## gas-phase dissociative electron attachment e⁻ + MeCp → C5H4⁻ (SMILES [C]1C=CC=C1) + CH3, parent molecule: methylcyclopentadienyl radical
B2GP-PLYP-D3(BJ)//ωB97X-D3(BJ) results
remark: not checked against measurements
thermodynamic energy threshold E_thr at 0 K: 2.68 eV

## reaction TaOF2(g) + e⁻ → TaOF⁺(g) + F⁻(g) + e⁻
r2SCAN-D4//ωB97X-D3(BJ) results
remark: not checked against measurements
thermodynamic energy threshold E_thr at 0 K: 11.61 eV

## gas-phase dissociative electron attachment e⁻ + SnCl(NMe2)2 → SnCl(NMe2)⁻ + NMe2
r2SCAN-D4//ωB97X-D3(BJ) results
remark: not checked against measurements
thermodynamic energy threshold E_thr at 0 K: -0.16 eV

## the gas-phase ion-pair formation e⁻ + IrCp(cod) → IrCp⁻ + cod⁺ + e⁻, cod: 1,5-cyclooctadiene
ωB97M-V//ωB97X-D3(BJ) results
remark: not checked against measurements
thermodynamic energy threshold E_thr at 0 K: 12.60 eV

## gas-phase dissociative ionization e⁻ + Sb(iPr)Cl2 → SbCl2⁺ + iPr + 2 e⁻
ωB97M-V//ωB97X-D3(BJ) results
remark: not checked against measurements
thermodynamic energy threshold E_thr at 0 K: 10.61 eV

## the gas-phase dissociative ionization e⁻ + GeBr2 → GeBr + Br⁺ + 2 e⁻
PBE0-D3(BJ)//ωB97X-D3(BJ) results
remark: not checked against measurements
thermodynamic energy threshold E_thr at 0 K: 15.21 eV

## gas-phase dissociative electron attachment e⁻ + SiCl2(NHtBu) → SiCl(NHtBu) + Cl⁻
r2SCAN-D4//ωB97X-D3(BJ) results
remark: not checked against measurements
thermodynamic energy threshold E_thr at 0 K: -0.60 eV

## electron-induced loss of a singly charged chlorine cation from gas-phase SiFCl leaving neutral SiF and 2 free electrons
B2GP-PLYP-D3(BJ)//ωB97X-D3(BJ) results
remark: not checked against measurements
thermodynamic energy threshold E_thr at 0 K: 17.46 eV